Simulation summary

Formula & Space group & System & Method & Volume [Å³ per atom] \\
\hline
TaTiN₂ & P6̄m2 & at 4 GPa & DFT (LDA) & 9.6 \\